Simulation summary

CuCr3O8 (space group C2/m) by r²SCAN => largest atomic moment 2.27 μB, magnetisation 0.00 T, lead of parallel spins over the best other order -2 meV per magnetic atom